Calculated properties

[r2SCAN+rVV10//rev-vdW-DF2] Ru(10-15) with adsorbed cyclo-C(CHC)CH(O)CCHCHCH (remark: the same calculation in rev-vdW-DF2 missed its lab check): formation energy taking CH4(g), H2O(g) and H2(g) as reference states = 8.17 eV
[r2SCAN+rVV10//rev-vdW-DF2] CH3CNCH3 adsorbed on Al-terminated RuAl(100) (remark: the same calculation in rev-vdW-DF2 missed its lab check): formation energy taking CH4(g), NH3(g) and H2(g) as reference states = 2.73 eV
[optB88-vdW//rev-vdW-DF2] SiH3 adsorbed on Si-terminated tetragonal MoSi2(112) precovered with 12.1 O per nm², 1.24 nm² cell (remark: the same calculation in rev-vdW-DF2 missed its lab check on clean surfaces; the surface itself rearranges; the layer has a lower arrangement that the search missed; may include a further rebuilding of the surface): formation energy referenced to gas-phase SiH4 and H2 = -0.03 eV, adsorption energy relative to that on the clean surface (positive = destabilized) = 0.77 eV
[DD-PBE0] Cl_O defect in a-In-Zn-O (In/Zn = 1/3), substituting for O that had Zn neighbors at 1.97, 1.99 and 2.06 Å and one In at 2.22 Å, Fermi energy at the conduction band edge, with respect to ½Cl2 and ½O2 (remark: a learned potential made the glass; not checked against measurements; one site in one model): defect formation energy, q = +1 = 1.43 eV, defect formation energy, q = -1 = 3.81 eV